DFT results

A Sn atom occupying a Sb lattice site in MgCuSb (Pnma, #62) (site fraction 1/16) was studied in r2SCAN meta-GGA, where its substitution energy equals 0.47 eV. Within DFT (PBEsol), a neutral Mn vacancy in YMnRuC2 (I-4m2) (25-atom cell) is found to have a density of states within about 0.4 eV of the Fermi level of 0.493 states/eV per atom, a net spin moment of the cell of 0.000 μB and a largest spin moment on one atom of 0.000 μB.